According to r²SCAN, a film of amorphous La0.8Al0.2O1.5 on Ge (remark: a learned potential made the glass; this method failed its lab check) has a volumetric mass density of the gate dielectric of 5.614 g cm⁻³ and an ε∞ of the gate dielectric of 3.909.